{"compound": "Ta2W", "space_group": "Fmmm", "method": "DFT (LDA)", "mean density of states in a window of roughly ±0.2 eV centred on EF [states/eV per atom]": 0.870, "mean Fermi speed [10⁵ m/s]": 6.007}
{"compound": "TiPdZn2", "space_group": "Fm-3m", "system": "+2.4% strain applied along the [110] axis", "method": "DFT-PBEsol", "mean density of states in a window of roughly ±0.2 eV centred on EF [states/eV per atom]": 0.508, "mean Fermi speed [10⁵ m/s]": 3.078, "elastic strain energy [meV/atom]": 2.941, "uniaxial tensile stress (negative in compression) [GPa]": 2.942}
{"compound": "CoFe", "space_group": "P-6m2", "method": "DFT-PBEsol", "mean density of states in a window of roughly ±0.2 eV centred on EF [states/eV per atom]": 1.697, "mean Fermi speed [10⁵ m/s]": 2.593, "isotropically averaged Drude plasma energy [eV]": 6.205, "ħω_p,ab [eV]": 6.322, "c-axis Drude plasma frequency [eV]": 5.963, "product of resistivity and electron mean free path, averaged over directions [10⁻¹⁶ Ω m²]": 4.155}
{"compound": "Ti2NbN3", "space_group": "P-3m1", "system": "ε_biax = -1.5% in the (0001) plane", "method": "DFT-PBE", "mean density of states in a window of roughly ±0.2 eV centred on EF [states/eV per atom]": 0.447, "mean in-plane stress (negative in compression) [GPa]": -7.134}
{"compound": "NaMgNdHg", "space_group": "F-43m", "system": "+2% strain applied along the [001] axis", "method": "DFT-r2SCAN", "remark": "not the ground state", "mean density of states in a window of roughly ±0.2 eV centred on EF [states/eV per atom]": 1.846, "mean Fermi speed [10⁵ m/s]": 1.683, "spin polarisation in the vicinity of the Fermi level [%]": 49.70, "maximum local spin moment [μ_B]": 3.287, "elastic strain energy [meV/atom]": 0.136, "uniaxial tensile stress (negative in compression) [GPa]": 0.146}
{"compound": "NbWO4", "space_group": "Cmmm", "system": "ε_biax = +2% in the (001) plane", "method": "PW91", "mean density of states in a window of roughly ±0.2 eV centred on EF [states/eV per atom]": 0.515}
{"compound": "TiMoS4", "space_group": "Cm", "method": "optB88-vdW", "mean density of states in a window of roughly ±0.2 eV centred on EF [states/eV per atom]": 0.616}
{"compound": "tetragonal WSi2", "space_group": "I4/mmm", "system": "-1.5% biaxial strain in the (001) plane, other dimensions held", "method": "DFT (LDA)", "mean density of states in a window of roughly ±0.2 eV centred on EF [states/eV per atom]": 0.088}
{"compound": "Y2NP", "space_group": "R-3m", "system": "-0.8% strain applied along the [1-100] axis", "method": "DFT (LDA)", "mean density of states in a window of roughly ±0.2 eV centred on EF [states/eV per atom]": 0.142}
{"compound": "AlBNP", "space_group": "P-6m2", "method": "DFT (LDA)", "mean density of states in a window of roughly ±0.2 eV centred on EF [states/eV per atom]": 0.245}
{"compound": "Cu2NiAg", "space_group": "F-43m", "system": "under an applied pressure of 10 GPa", "method": "DFT-PBE", "mean density of states in a window of roughly ±0.2 eV centred on EF [states/eV per atom]": 0.425, "mean Fermi speed [10⁵ m/s]": 6.090}
{"compound": "NbO2", "space_group": "I41/amd", "method": "DFT (LDA)", "mean density of states in a window of roughly ±0.2 eV centred on EF [states/eV per atom]": 0.262}